- the reaction AlH2(N(CH3)3)* → AlH(N(CH3)3)* + H* on Al-terminated D023-ZrAl3(110): optB88-vdW//rev-vdW-DF2 (remark: the same calculation in rev-vdW-DF2 missed its lab check) activation barrier from the adsorbed reactant 0.37 eV
- GeSe in the amorphous state, one Ar atom, lowest-energy site in one cell, centered 2.75 Å from the nearest atom of the pristine glass, shortest contact Ar–Ge 3.24 Å: r2SCAN on r2SCAN+rVV10 geometries (remark: not checked against measurements; a learned potential made the glass) solution energy (from the free gas, negative if bound) 0.53 eV
- bare germanium (100) with p(2×2) dimer buckling, one impact of a neutral 50 eV Ar atom, normal incidence, b = 0.78 Å and 1.28 Å to Ge atoms at 3.0 Å and 4.4 Å below the top respectively, T_s = 0 K, depth counted from the highest atom of the host, positive below: r2SCAN molecular dynamics (remark: one trajectory, not a mean) kinetic energy of the projectile (at 0.8 fs) 50.03 eV, kinetic energy of the projectile (at 5 fs) 50.01 eV, kinetic energy of the projectile (at 9.2 fs) 49.87 eV, kinetic energy of the projectile (at 13.4 fs) 49.29 eV, kinetic energy of the projectile (at 17.6 fs) 47.51 eV, kinetic energy of the projectile (at 22 fs) 43.06 eV
- a Si vacancy near the interface of HfO2/SiO2 on Si(110), 6.5 Å into the Si from interface 4, the lower (110) face of Si against SiO2, at a site bonded to 4 Si: HSE06 (remark: one site in one model; a nearby site is lower; a lower state of another sort isn't counted; this method missed its lab check) transition level above valence band of Si (+1/0) 0.05 eV, transition level below conduction band of Si (+1/0) 1.07 eV, transition level above valence band of amorphous HfO2 (+1/0) 2.62 eV, transition level below conduction band of amorphous HfO2 (+1/0) 2.93 eV, transition level above valence band of amorphous SiO2 (+1/0) 3.63 eV, transition level below conduction band of amorphous SiO2 (+1/0) 3.84 eV
- cubic ordered ZnSe₀.₂₅S₀.₇₅ in No. 215, Ta at an interstitial site, alloy with an ordered atomic arrangement: DD-RSH-CAM (remark: a lower state may be missing; spin-orbit coupling matters here, and is left out; less sure for a partly filled d or f shell; a charge may not be stable; this method missed its lab check) transition level above valence band (+4/+3) 0.07 eV, transition level below conduction band (+4/+3) 3.63 eV
- β-silicon nitride, Ge-H pair (Ge_Si–Hᵢ), total magnetization (μB): 0 for q = +1, 1 for q = 0: HSE06 (remark: it has rearranged away from the named sites; one charge is never the lowest (negative U); one vibration describes it poorly; such values missed their lab check) Huang Rhys factor (charge +1, from the geometry of charge 0) 68, effective phonon energy (charge +1, along the +1/0 configuration coordinate) 45 meV, effective phonon energy (charge 0, along the +1/0 configuration coordinate) 41 meV
- tetragonal IrO₂ (iridium oxide) in No. 136, Clᵢ migration, stable site: Cl on an O site with the O kicked out, topmost saddle for [001] hopping, Cl surrounded by 6 O and 6 Ir: r2SCAN shortest Cl-O distance 2.27 Å, shortest Cl-Ir distance 2.31 Å, distance of Cl from the nearest ideal O site 1.64 Å, length of Cl's hop 1.43 Å
- amorphous gallium-zinc oxide (2:1 Ga:Zn), O atom (bonded to 2 Ga and 1 Zn; 2.51 Å from the defect) at an O vacancy holding one H (charge -1; as H on metal; the missing O was bonded to 3 Ga; nearest metals Ga at 1.6 Å, Ga at 1.7 Å, Ga at 2.2 Å, Zn at 3.3 Å and Ga at 3.5 Å): HSE06 on r2SCAN geometries (remark: such values missed their lab check; a learned potential made the glass; metals trap two of the electrons; the sign means little, as η is near 1) quadrupole coupling C_Q of ¹⁷O 5.36 MHz
- rutile tin dioxide, migration of the S_O–v_O pair, path: the lowest for long-range travel along one line, charge +2: r2SCAN (remark: a rival form or path lies close; not checked against measurements) migration barrier at a hydrostatic volume change of -1.5% 2.218 eV, migration barrier at a hydrostatic volume change of +1.5% 2.236 eV, migration barrier at -2% biaxial strain in the (001) plane 2.040 eV, migration barrier at +2% biaxial strain in the (001) plane 2.362 eV, migration barrier at -1% strain under uniaxial stress along [100] in the most favourable orientation 2.157 eV, migration barrier at +1% strain under uniaxial stress along [100] in the most favourable orientation 2.191 eV
- intermediate of the gas-phase reaction CoCp2 + Si(OH)3(Si(OH)3) → Co(Si(OH)3)Cp + Si(OH)3(cyclo[CHCHCHCHCH]), doublet, whose only reacting bonds are the old Co-C and the new Co-Si; second reactant: a molecular model of an oxygen vacancy, which is an Si-Si bond; surface modeled: silica: ωB97X-D3(BJ) entropy at 298 K and 1 bar relative to the separated reactants -211.4 J/(mol K), Co-Si distance (additional bond between the two reactants) 2.21 Å, Co-Si Mayer bond order (additional bond between the two reactants) 0.73, total Hirshfeld charge on the first reactant's atoms 0.14 e, net spin population on the first reactant's atoms 1.07
- amorphous In-Ga-Zn-O (In:Ga:Zn = 4:2:3), O atom (bonded to 3 In and 1 Zn; 2.97 Å from the defect) at an O vacancy with one H 3.7 Å away (charge -1; as H on metal; the missing O was bonded to 1 In, 1 Ga and 2 Zn; the metals nearest to the vacant site are Zn at 1.6 Å, In at 2.0 Å, In at 2.2 Å, Zn at 2.3 Å and Ga at 3.0 Å): r2SCAN (remark: such values missed their lab check; a learned potential made the glass; it may ionize in a larger cell; metals trap two of the electrons, and in HSE06 such forms are almost never as stable as charge +1) quadrupole coupling C_Q of ¹⁷O 2.86 MHz, field-gradient asymmetry η 0.44
- cubic Y2O3 in Ia-3, Cl on O's site, charge 0, spin 1/2, about C1 symmetry, nucleus: Y with 6 O at 2.23 to 2.37 Å, 3.54 Å from the atom with the most spin: r2SCAN on HSE06 geometries (remark: hardly checked against measurements for such a metal; the orbital term is left out, and may be large; the isotropic part lacks core polarization) isotropic ⁸⁹Y hyperfine coupling a -22.4 MHz, axial ⁸⁹Y hyperfine coupling b (A∥ = a + 2b) -3.36 MHz
- oxygen vacancy near the a-SiO₂/β-Ga₂O₃(2̄01) interface, 1.5 Å into the amorphous SiO2 from interface 1, total charge +1, reaction: among the atoms of Si-H-Si, a step that breaks Ga-O, O-Si and Si-H and forms Ga-O, Ga-O and O-H: r2SCAN (remark: one path at one site in one model; a more direct path may be much lower; may include a change elsewhere in the stack; not checked against measurements) forward barrier 2.95 eV, reverse barrier 1.49 eV
- Si (silicon), In-Pt pair (In_Si–Pt_Si), charge state 0, total spin 1/2, point group approx. Cs: r2SCAN on HSE06 geometries net spin on all the In atoms 0.01 electrons, net spin on all the Pt atoms 0.18 electrons, net spin on all the Si atoms 0.81 electrons
- O vacancy with 2 N in place of 2 O beside it near the interface of amorphous HfO2 on monolayer MoS2, 1.1 Å into the a-HfO₂ from interface 1: HISS (remark: one site in one model; the defect moves or rebonds away from this site; a lower structure may be missing; involves a charge at which two N have bonded as N2 or its anion; includes a wider rearrangement of the stack; not checked against measurements) passivation reaction energy (negative if exothermic) exchanging atoms with N2 molecules and O2 molecules (Fermi level at mid-gap of monolayer MoS2) 5.96 eV
- GaN (gallium nitride), F-Mg pair (F_N–Mg_Ga), charge 0, spin 1/2, about C1 symmetry, nucleus: Ga with 3 N at 1.95 to 1.96 Å, with the most spin: HSE06 (remark: this charge is never the stable one; the isotropic part lacks core polarization) principal ⁶⁹Ga hyperfine value (smallest in size) 1969 MHz, principal ⁶⁹Ga hyperfine value (middle in size) 1969 MHz, principal ⁶⁹Ga hyperfine value (largest in size) 2245 MHz
- clean Nb(110) surface after uptake of 9.8 H atoms/nm², reaction H(g) → H(surface), surface unit cell of 0.92 nm²: RPBE//r2SCAN+rVV10 (remark: r2SCAN+rVV10 missed its lab check) mean reaction energy (from zero up to this coverage) -3.10 eV
- (0001)-oriented wurtzite Al₀.₆₇Sc₀.₃₃N between short-circuited titanium-terminated TiN(111) electrodes, 8 cation planes thick, ordered alloy with zigzag chains of the rarer cation, rock-salt TiN strained to fit the film, abrupt single-domain model, with 1/3 N removed and 1/3 O added for each outermost cation at its top interface, polarized toward the top interface, at the interface that the polarization points toward: r2SCAN+rVV10 (remark: not checked against measurements; the electrode is strained by up to 5.6%) distance from the film's outermost cations to the electrode's first plane 2.58 Å, buckling of the electrode's first plane 0.13 Å, Bader charge of the nearer half of the electrode 0.41 e/nm², mean Bader charge of the film's outermost N -2.28 e, mean Bader charge of the film's outermost O -1.63 e, greatest height of the film's N beyond its outermost cations -0.66 Å
- gas-phase exchange Mo(CH2CHCH2)Cp(CO)2 + SiCl₄ = MoCpCl(CO)2 + SiCl₃CH₂CHCH₂: ωB97X-D3(BJ) reaction entropy at 298 K and 1 bar 56.4 J/(mol K), zero-point contribution to the reaction enthalpy -5.2 kJ/mol
- bare Al(111), ordered monolayer of the carboxylic acid C9H18O2 (R-COOH → RCOO* + ½ H2, R = octyl), 4.84 molecules per nm², 1 per cell: r2SCAN+rVV10 on rev-vdW-DF2 geometries (remark: this kind of calculation missed its lab check; such changes were mostly too negative; a thicker slab binds a little more weakly) change in work function on coating -2.07 eV
- AlN(0001) with 0.75 F per top-layer Al atom, C atom (bonded to 3 H and In; C-In 2.14 Å) of intact adsorbed InMe3, coverage 1.00 × 10¹⁴ cm⁻²: PBEsol ΔSCF on r2SCAN+rVV10 geometries (remark: its lab check passed, but had no case like this; the slab has an unscreened polarization field; partly dissociated, with a bond stretched by over 18%; the slab's own field lowers the top's lines by roughly 0.55 eV against the substrate's; at best metastable, as a reacted form is lower; a bond of the surface opens) core-level C 1s binding energy (from the vacuum level of the adsorbate-free surface, calibrated to one measured line) 290.85 eV
- bare Si0.5Ge0.5(100), with buckled dimers (p(2×2)), reacted Sn(NMe2)4 (split into C6H18N3Sn (on Ge and Si) and C2H6N (on Si)), coverage 0.82 per nm²: r2SCAN on r2SCAN+rVV10 geometries (remark: one random arrangement of the alloy; other products may be lower) shift of the vacuum level by the adsorbate (relative to the adsorbate-free surface) -1.20 eV
- amorphous In-Ga-Zn-O (In:Ga:Zn = 5:1:3), O atom (bonded to 2 In and 2 Zn; 2.87 Å from the defect) at an O vacancy (charge +2; the missing O was bonded to 2 In and 2 Zn; nearest metals In at 2.1 Å, Zn at 2.2 Å, In at 2.6 Å, Zn at 2.8 Å and In at 3.4 Å): r2SCAN (remark: such values missed their lab check; a learned potential made the glass; the sign means little, as η is near 1) quadrupole coupling C_Q of ¹⁷O 2.38 MHz, field-gradient asymmetry η 0.91
- one P atom on a free-standing trigonal prismatic (1H) WS₂ monolayer with one top-plane S atom removed: r2SCAN+rVV10 (remark: barely checked against measurements) binding energy (at its deepest site, against the free atom, positive if bound) 4.52 eV, energy relative to an adatom on the pristine sheet (at its deepest site) -3.94 eV
- gaseous Gd(C11H21Si2)3 (C11H21Si2 has SMILES C[Si](C)(C)c1cc[c-]([Si](C)(C)C)c1), from the crystalline phase in P21/c with Z_prim = 4, hypothetical structure borrowing the Y analogue's packing: rev-vdW-DF2 dipole moment 0.04 D, mean Gd-C bond length 2.728 Å
- As vacancy close to the interface between Al₂O₃ and the As-terminated In₀.₅Ga₀.₅As(001) surface, 3.8 Å deep in In₀.₅Ga₀.₅As, measured from interface 1 (upper As-terminated (001) face of In₀.₅Ga₀.₅As against Al₂O₃), 2 Ga + 2 In neighbours: r2SCAN (remark: one site in one model; a metastable level in HSE06; the defect moves or rebonds away from this site; includes a wider rearrangement of the stack; not converged with the cell's size; the same calculation in HSE06 missed its lab check) transition level above valence band of In0.5Ga0.5As (-2/-3) 0.11 eV
- Al(CH₃)₃* → Al(CH₃)₂* + CH₃* over Al₃Sc(111) terminated by Al and Sc, I precoverage 5.2 nm⁻², 1.16 nm² surface supercell: harmonic transition-state theory on RPBE//rev-vdW-DF2 (remark: the layer rearranges into a higher form than its reference, and a lower one may exist; the reactant is unbound in this method, so this means little) log10 of the forward rate constant in s⁻¹ (200 °C) -1.1, log10 of the forward rate constant in s⁻¹ (300 °C) 1.0, log10 of the forward rate constant in s⁻¹ (400 °C) 2.5
- cubic RhAl (rhodium aluminide) in No. 221, tensile loading in the [111] direction, uniaxial stress state: PBEsol (remark: past the first instability in r2SCAN) true tensile stress (at 17.5% tensile strain) 21.8 GPa, true tensile stress (at 20% tensile strain) 22.2 GPa, true tensile stress (at 22.5% tensile strain) 22.4 GPa, true tensile stress (at 25% tensile strain) 22.4 GPa, true tensile stress (at 27.5% tensile strain) 22.3 GPa, true tensile stress (at 30% tensile strain) 21.9 GPa
- GaAs (gallium arsenide), Cu-N pair (Cu_Ga–N_As), charge -2, atom: Ga with 1 N at 1.99 Å and 3 As at 2.52 Å, 2.0 Å from the defect: PBEsol ΔSCF on r2SCAN geometries (remark: such values missed their lab check, which had only other elements; one k-point can split like atoms by about 0.3 eV) core-level Ga 2p binding-energy shift (relative to the perfect crystal) -0.30 eV
- decomposition of adsorbed tetramethylethylenediamine into CH₃N(CH₃)CH₂CHN(CH₃)CH₃* and H* on Co/Si-terminated CoSi₂(110), tmeda: tetramethylethylenediamine: optB88-vdW//rev-vdW-DF2 (remark: the same calculation in rev-vdW-DF2 missed its lab check) activation barrier from the adsorbed reactant 0.99 eV, energy of the transition state relative to the gas-phase reactant -0.63 eV
- the aqueous reaction H2O + Ga(OH)2(NHGaF(OH)(H2O))(H2O) → Ga(OH)2(NH2)(H2O) + GaF(OH)2(H2O), undissociated molecules at 1 mol/L in pure water, no explicit solvent: r2SCAN-D4/SMD//B3LYP-D4 (remark: checked against only a few measurements) Gibbs energy of reaction at 25 °C -1.8 kJ/mol
- amorphous In-Ga-Zn-O (In:Ga:Zn = 2:3:1), In atom (neighbours O at 2.10, 2.11, 2.14, 2.16, 2.31 and 2.37 Å; nearest metal In at 2.99 Å; 4.02 Å from the defect) at an O vacancy with one H 3.3 Å away (charge 0; as H on metal; the missing O was bonded to 2 In, 1 Ga and 1 Zn; the metals nearest to the vacant site are In at 1.9 Å, In at 2.0 Å, In at 2.6 Å, In at 2.8 Å and Ga at 3.4 Å): HSE06 on r2SCAN geometries (remark: not checked against measurements; a learned potential made the glass; this method's Ga and In couplings were 30 to 70% too small in two measured radicals; the isotropic part lacks core polarization; this form is never the stable one in HSE06) isotropic ¹¹⁵In hyperfine coupling 70.8 MHz, principal ¹¹⁵In hyperfine value (smallest in size) 70.0 MHz, principal ¹¹⁵In hyperfine value (middle in size) 70.2 MHz, principal ¹¹⁵In hyperfine value (largest in size) 72.2 MHz